First-principles data

formula & system & theory & remark & result \\
\hline
the aqueous equilibrium [MoOF3(OH)(H2O)] + HF ⇌ [MoOF4(H2O)] + H2O & - & ωB97M-V/SMD//B3LYP-D4 with 12 explicit outer waters plus a DLPNO-CCSD(T) correction found without them & not checked against measurements, and ωB97M-V/SMD's mean absolute error on binding constants is 1.8 log units; a species often fell apart among outer waters & decadic logarithm of Keq at 25 °C -3.8 \\
the aqueous equilibrium [TaO(OH)3(H2O)2] + H2PO2⁻ + H⁺ ⇌ [Ta(H2PO2)(OH)4(H2O)] + H2O & ligand, in any protonation state: hypophosphite & ωB97M-V/SMD//B3LYP-D4 with 12 explicit outer waters & not checked against measurements, and ωB97M-V/SMD's mean absolute error on binding constants is 1.8 log units & decadic logarithm of Keq at 25 °C 6.6; standard molar Gibbs energy of reaction at 25 °C -37.7 kJ/mol \\
aqueous equilibrium [GeCl2(OH)2(H2O)] + Cl⁻ + H⁺ ⇌ [GeCl3(OH)] + 2 H2O & - & LC-ωPBE-D3(BJ)/SMD//B3LYP-D4 with no outer waters and a literature proton hydration energy & not checked against measurements, and ωB97M-V/SMD's mean absolute error on binding constants is 8.1 log units & decadic logarithm of Keq at 25 °C 8.4 \\
complexation equilibrium [NbO(OH)₃(H₂O)₂] + H⁺ + Cl⁻ ⇌ [NbOCl(OH)₂(H₂O)₂] + H₂O in aqueous medium & - & DLPNO-CCSD(T)/CBS//B3LYP-D4 plus ωB97M-V/SMD solvation with no outer waters and a literature proton hydration energy & not checked against measurements, and ωB97M-V/SMD's mean absolute error on binding constants is 8.1 log units & decadic logarithm of Keq at 25 °C 10.4 \\
1:1 reaction of aqueous [WO₄]²⁻ with dissolved C₂H₅NO₂ yielding [WO₃(C₂H₄NO₂)(OH)]²⁻ & ligand, in any protonation state: glycinate & PBE0-D3(BJ)/SMD//B3LYP-D4 with no outer waters & not checked against measurements, and ωB97M-V/SMD's mean absolute error on binding constants is 8.1 log units & decadic logarithm of Keq at 25 °C -2.2 \\
complexation of aqueous [Ta(O₂)(OH)₃(H₂O)₂] by H₂O₂ to form [Ta(O₂)₂(OH)(H₂O)₃] with loss of H₂O & ligand, in any protonation state: peroxide & ωB97M-V/C-PCM//B3LYP-D4 with no outer waters & not checked against measurements, and ωB97M-V/SMD's mean absolute error on binding constants is 8.1 log units & decadic logarithm of Keq at 25 °C -0.9 \\
the aqueous equilibrium [WO2(HPO4)(OH)2(H2O)]²⁻ + H3PO4 ⇌ [WO2(HPO4)(H2PO4)(OH)(H2O)]²⁻ + H2O & ligand, in any protonation state: phosphate & ωB97M-V/SMD//B3LYP-D4 with 12 explicit outer waters & not checked against measurements, and ωB97M-V/SMD's mean absolute error on binding constants is 1.8 log units & decadic logarithm of Keq at 25 °C 3.0; standard molar Gibbs energy of reaction at 25 °C -17.3 kJ/mol \\
the aqueous equilibrium [Sb(OH)4]⁻ + Cl⁻ + H⁺ ⇌ [SbCl(OH)3]⁻ + H2O & - & ωB97M-V/SMD//B3LYP-D4 with 12 explicit outer waters & not checked against measurements, and ωB97M-V/SMD's mean absolute error on binding constants is 1.8 log units & decadic logarithm of Keq at 25 °C 9.9; standard molar Gibbs energy of reaction at 25 °C -56.6 kJ/mol \\
reaction [TiO(OH)₄]²⁻ + H₃PO₄ ⇌ [Ti(PO₄)(OH)₃(H₂O)]²⁻ + H₂O in aqueous solution & ligand, in any protonation state: phosphate & PBE0-D3(BJ)/SMD//B3LYP-D4 with 12 explicit outer waters & not checked against measurements, and ωB97M-V/SMD's mean absolute error on binding constants is 1.8 log units & decadic logarithm of Keq at 25 °C 11.3 \\
[TiO(H₂O)₅]²⁺(aq) + NH₃(aq) ⇌ [TiO(NH₃)(H₂O)₄]²⁺(aq) + H₂O & - & ωB97M-V/SMD//B3LYP-D4 with 12 explicit outer waters plus a DLPNO-CCSD(T) correction found without them & not checked against measurements, and ωB97M-V/SMD's mean absolute error on binding constants is 1.8 log units & decadic logarithm of Keq at 25 °C 6.8 \\
1:1 reaction of aqueous [MoO₄]²⁻ with dissolved C₂H₅NO₂ yielding [MoO₃(C₂H₄NO₂)(OH)]²⁻ & ligand, in any protonation state: glycinate & ωB97M-V/SMD//B3LYP-D4 with 12 explicit outer waters & not checked against measurements, and ωB97M-V/SMD's mean absolute error on binding constants is 1.8 log units & decadic logarithm of Keq at 25 °C -6.7; standard molar Gibbs energy of reaction at 25 °C 38.0 kJ/mol \\
aqueous equilibrium [TeOF5]⁻ + HF ⇌ [TeF6(OH)]⁻ & - & ωB97M-V/C-PCM//B3LYP-D4 with no outer waters & not checked against measurements, and ωB97M-V/SMD's mean absolute error on binding constants is 8.1 log units & decadic logarithm of Keq at 25 °C -10.8 \\
the aqueous equilibrium [GeF2(OH)4]²⁻ + HF ⇌ [GeF3(OH)3]²⁻ + H2O & - & ωB97M-V/SMD//B3LYP-D4 with no outer waters & not checked against measurements, and ωB97M-V/SMD's mean absolute error on binding constants is 8.1 log units & decadic logarithm of Keq at 25 °C 10.6; standard molar Gibbs energy of reaction at 25 °C -60.4 kJ/mol \\
aqueous equilibrium [TiO(H2O)5]²⁺ + NO3⁻ + H⁺ ⇌ [Ti(NO3)(OH)(H2O)4]²⁺ + H2O & ligand, in any protonation state: nitrate & ωB97M-V/C-PCM//B3LYP-D4 with no outer waters and a literature proton hydration energy & not checked against measurements, and ωB97M-V/SMD's mean absolute error on binding constants is 8.1 log units & decadic logarithm of Keq at 25 °C -7.9 \\
complexation of aqueous [Hf(OH)₄(H₂O)₂] by C₂H₄O₂ to form [Hf(C₂H₃O₂)(OH)₃(H₂O)₂] with loss of H₂O & ligand, in any protonation state: acetate & ωB97M-V/C-PCM//B3LYP-D4 with no outer waters & not checked against measurements, and ωB97M-V/SMD's mean absolute error on binding constants is 8.1 log units & decadic logarithm of Keq at 25 °C 5.7 \\
aqueous complex formation ([Hf(OH)₂(H₂O)₆]^2+ + HF = [HfF(OH)(H₂O)₅]^2+ + 2 H₂O) & - & PBE0-D3(BJ)/SMD//B3LYP-D4 with 12 explicit outer waters & not checked against measurements, and ωB97M-V/SMD's mean absolute error on binding constants is 1.8 log units & decadic logarithm of Keq at 25 °C 11.2 \\
the aqueous equilibrium [SiO2(OH)2]²⁻ + C2H4O3 ⇌ [SiO(C2H2O3)(OH)2]²⁻ + H2O & ligand, in any protonation state: glycolate & PBE0-D3(BJ)/SMD//B3LYP-D4 with 12 explicit outer waters & not checked against measurements, and ωB97M-V/SMD's mean absolute error on binding constants is 1.8 log units & decadic logarithm of Keq at 25 °C 6.5 \\
formation of [Si(C₄H₄O₅)(OH)₃]⁻ and H₂O from [SiO(OH)₃]⁻ and C₄H₆O₅ in aqueous media & ligand, in any protonation state: L-malate & PBE0-D3(BJ)/SMD//B3LYP-D4 with no outer waters & not checked against measurements, and ωB97M-V/SMD's mean absolute error on binding constants is 8.1 log units & decadic logarithm of Keq at 25 °C 10.0 \\
complexation of aqueous [TaF₃(OH)₂(H₂O)] by HF to form [TaF₄(OH)(H₂O)] with loss of H₂O & - & PBE0-D3(BJ)/SMD//B3LYP-D4 with 12 explicit outer waters & not checked against measurements, and ωB97M-V/SMD's mean absolute error on binding constants is 1.8 log units & decadic logarithm of Keq at 25 °C 4.4 \\
the aqueous equilibrium [Sn(OH)6]²⁻ + C3H4O4 ⇌ [Sn(C3H2O4)(OH)4]²⁻ + 2 H2O & ligand, in any protonation state: malonate & r2SCAN-D4/SMD//B3LYP-D4 with 12 explicit outer waters & not checked against measurements, and ωB97M-V/SMD's mean absolute error on binding constants is 1.8 log units & decadic logarithm of Keq at 25 °C 9.3 \\
complexation of aqueous [Hf(HO₂)(OH)₃(H₂O)₂] by H₂O₂ to form [Hf(HO₂)₂(OH)₂(H₂O)₂] with loss of H₂O & ligand, in any protonation state: peroxide & ωB97M-V/SMD//B3LYP-D4 with 12 explicit outer waters & not checked against measurements, and ωB97M-V/SMD's mean absolute error on binding constants is 1.8 log units & decadic logarithm of Keq at 25 °C -0.1; standard molar Gibbs energy of reaction at 25 °C 0.6 kJ/mol \\
reaction [MoO₄]²⁻ + C₆H₆O₂ ⇌ [MoO₃(C₆H₄O₂)]²⁻ + H₂O in aqueous solution & ligand, in any protonation state: catecholate & PBE0-D3(BJ)/SMD//B3LYP-D4 with no outer waters & not checked against measurements, and ωB97M-V/SMD's mean absolute error on binding constants is 8.1 log units & decadic logarithm of Keq at 25 °C 1.9 \\
the aqueous equilibrium [CrO3F]⁻ + HF ⇌ [CrO2F2(OH)]⁻ & - & PBE0-D3(BJ)/SMD//B3LYP-D4 with no outer waters & not checked against measurements, and ωB97M-V/SMD's mean absolute error on binding constants is 8.1 log units & decadic logarithm of Keq at 25 °C -12.6 \\
complexation of aqueous NbO(OH)₃(H₂O)₂ by C₆H₈O₇ to form Nb(C₆H₆O₇)(OH)₃ plus 3 H₂O & ligand, in any protonation state: citrate & PBE0-D3(BJ)/SMD//B3LYP-D4 with no outer waters & not checked against measurements, and ωB97M-V/SMD's mean absolute error on binding constants is 8.1 log units & decadic logarithm of Keq at 25 °C 10.3 \\
aqueous complex formation ([Hf(OH)₂(H₂O)₆]^2+ + H₄SiO₄ = [Hf(H₃SiO₄)(OH)(H₂O)₅]^2+ + 2 H₂O) & ligand, in any protonation state: silicate & LC-ωPBE-D3(BJ)/SMD//B3LYP-D4 with no outer waters & not checked against measurements, and ωB97M-V/SMD's mean absolute error on binding constants is 8.1 log units & decadic logarithm of Keq at 25 °C 6.1 \\
the aqueous equilibrium [Ge(OH)4] + C6H6O2 ⇌ [Ge(C6H4O2)(OH)2(H2O)] + H2O & ligand, in any protonation state: catecholate & r2SCAN-D4/SMD//B3LYP-D4 with 12 explicit outer waters & not checked against measurements, and ωB97M-V/SMD's mean absolute error on binding constants is 1.8 log units & decadic logarithm of Keq at 25 °C 0.7 \\
the aqueous equilibrium [Si(OH)4] + C6H8O7 ⇌ [Si(C6H6O7)(OH)2(H2O)] + H2O & ligand, in any protonation state: citrate & ωB97M-V/SMD//B3LYP-D4 with no outer waters & not checked against measurements, and ωB97M-V/SMD's mean absolute error on binding constants is 8.1 log units & decadic logarithm of Keq at 25 °C -3.4; standard molar Gibbs energy of reaction at 25 °C 19.7 kJ/mol \\
complexation of aqueous [Ge(C₆H₄O₂)(OH)₂(H₂O)] by C₆H₆O₂ to form [Ge(C₆H₄O₂)₂(H₂O)₂] with loss of H₂O & ligand, in any protonation state: catecholate & LC-ωPBE-D3(BJ)/SMD//B3LYP-D4 with no outer waters & not checked against measurements, and ωB97M-V/SMD's mean absolute error on binding constants is 8.1 log units & decadic logarithm of Keq at 25 °C -1.6 \\
reaction [GeF₅(OH)]²⁻ + HF ⇌ [GeF₆]²⁻ + H₂O in aqueous solution & - & PBE0-D3(BJ)/SMD//B3LYP-D4 with 12 explicit outer waters & not checked against measurements, and ωB97M-V/SMD's mean absolute error on binding constants is 1.8 log units & decadic logarithm of Keq at 25 °C 4.1 \\
formation of [NbO(C₂H₃O₂)(OH)₃(H₂O)]⁻ and H₂O from [NbO(OH)₄(H₂O)]⁻ and C₂H₄O₂ in aqueous media & ligand, in any protonation state: acetate & ωB97M-V/SMD//B3LYP-D4 with 12 explicit outer waters & not checked against measurements, and ωB97M-V/SMD's mean absolute error on binding constants is 1.8 log units & decadic logarithm of Keq at 25 °C 4.5; standard molar Gibbs energy of reaction at 25 °C -25.5 kJ/mol \\
the aqueous equilibrium [Zr(OH)2(H2O)6]²⁺ + NH3 ⇌ [Zr(NH3)(OH)2(H2O)5]²⁺ + H2O & - & ωB97M-V/SMD//B3LYP-D4 with 12 explicit outer waters & not checked against measurements, and ωB97M-V/SMD's mean absolute error on binding constants is 1.8 log units & decadic logarithm of Keq at 25 °C -0.5; standard molar Gibbs energy of reaction at 25 °C 2.7 kJ/mol \\
aqueous equilibrium [SiF3(OH)2]⁻ + HF ⇌ [SiF4(OH)(H2O)]⁻ & - & r2SCAN-D4/SMD//B3LYP-D4 with 12 explicit outer waters & not checked against measurements, and ωB97M-V/SMD's mean absolute error on binding constants is 1.8 log units & decadic logarithm of Keq at 25 °C 3.1 \\